First-principles data

Si3N4(0001) (β phase, OH: 6.0 nm⁻², NH: 6.0 nm⁻²), Ta atom (bonded to 5 Cl, and to O of the surface) of intact adsorbed TaCl5, coverage 0.67 per nm² / r2SCAN ΔSCF on r2SCAN+rVV10 geometries (remark: not checked against measurements; the surface is metastable, as it has a lower form; a bond of the surface opens; less sure for a transition metal in a compound) / initial-state Ta 4f7/2 chemical shift referenced to Ta bonded to 5 Cl atoms in the free TaCl5 molecule -0.47 eV